{"compound": "ordered PbZr0.5Ti0.5O3", "space_group": "P21/c, monoclinic", "method": "DFT (PBE)", "remark": "doubtful", "m_e* [mₑ]": 0.71}
{"compound": "TaWTiN3", "space_group": "P-6, hexagonal", "method": "MACE-MPA-0 (machine-learned potential)", "compression modulus [GPa]": 291}